Computed values

Within r2SCAN meta-GGA, V segregant at the Σ11 (113)[1-10] STGB in fcc Rh (1 solute atom per 0.84 nm²) (remark: this method missed its lab check) is found to have a segregation energy from a substitutional site in bulk Rh (negative if bound) (most stable site) of -0.04 eV.